Computed values

Calculations on Co₂Ni₂PtRh₃ (Cm) with GGA-PBEsol yield a D(E) averaged from about 0.4 eV below to about 0.4 eV above EF of 1.479 states/eV per atom, a spin polarization near the Fermi level of -16.50 %, a maximum spin magnetic moment on a single atom of 1.794 Bohr magnetons and an enthalpy of mixing ΔH_mix from the Cm end members Co₅PtNi₂ and Rh₅PtNi₂ of 19.52 meV atom⁻¹. With HISS, we obtain for Al on the Ge site (site 2 of 7) in ordered Sn₀.₁₈₇₅Ge₀.₄₃₇₅Si₀.₃₇₅ (Cm) (sublattice concentration 1/14) a D(E) averaged from about 0.4 eV below to about 0.4 eV above EF of 0.077 states/eV per atom. With HSE06 hybrid DFT, we obtain for Bi substituting for Si (next to 3 Co, 5 Hf and 1 Si) in Hf2CoSi2 (C2/m) (1 in 12) a D(E) averaged from about 0.4 eV below to about 0.4 eV above EF of 0.386 states/eV per atom. With BEEF-vdW, we obtain for Ag on the Sr site in CuO₂Sr (Cmcm) (sublattice concentration 1/8) a D(E) averaged from about 0.4 eV below to about 0.4 eV above EF of 0.174 states/eV per atom. With r²SCAN+D3(BJ), we obtain for AsGe₂La₆Te₃ (P-1) a D(E) averaged from about 0.4 eV below to about 0.4 eV above EF of 0.262 states/eV per atom. Calculations on a neutral Au vacancy (5-fold site) in La2RhAu3Zn4 (P-4m2) (30-atom cell) with HSE06 hybrid DFT yield a D(E) averaged from about 0.4 eV below to about 0.4 eV above EF of 0.480 states/eV per atom. Calculations on ordered NbTe₀.₂₅Se₀.₇₅S (Pm) with HSE06+D3(BJ) yield a D(E) averaged from about 0.4 eV below to about 0.4 eV above EF of 0.549 states/eV per atom. With HSE06 hybrid DFT, we obtain for Pb on the Sb site in CuSb₃Ti₅ (P6₃/mcm) (sublattice concentration 1/12) a D(E) averaged from about 0.4 eV below to about 0.4 eV above EF of 0.499 states/eV per atom. Calculations on Ba₃Nb₄O₁₂ (Im-3m) with HSE06 hybrid DFT (remark: doubtful: the k-mesh, or the interpolation on it, may be too coarse) yield a D(E) averaged from about 0.4 eV below to about 0.4 eV above EF of 0.153 states/eV per atom. Calculations on Ge₄Ni₃Pd (Cc) with GGA-PBEsol yield a D(E) averaged from about 0.4 eV below to about 0.4 eV above EF of 0.315 states/eV per atom and an enthalpy of mixing ΔH_mix from the Pnma end members NiGe and PdGe of 25.01 meV atom⁻¹. With LDA (VWN), we obtain for Ca3Mg2NbO6 (C2) a D(E) averaged from about 0.4 eV below to about 0.4 eV above EF of 0.445 states/eV per atom. With r²SCAN+SOC, we obtain for Hf₅Te₄ (I4/m) a D(E) averaged from about 0.4 eV below to about 0.4 eV above EF of 0.553 states/eV per atom. With DFT-LDA, we obtain for As₂LaMgNi₂ (C2/m) a D(E) averaged from about 0.4 eV below to about 0.4 eV above EF of 0.476 states/eV per atom. With GGA-PBEsol, we obtain for BaGa₂Ni₂ (I4/mmm) a D(E) averaged from about 0.4 eV below to about 0.4 eV above EF of 0.678 states/eV per atom. Calculations on Y8CSe3S4 (R-3m) with r2SCAN meta-GGA yield a D(E) averaged from about 0.4 eV below to about 0.4 eV above EF of 0.337 states/eV per atom. With OFR2, we obtain for HgIrLa₂Rh₂ (C2/m) a D(E) averaged from about 0.4 eV below to about 0.4 eV above EF of 0.677 states/eV per atom.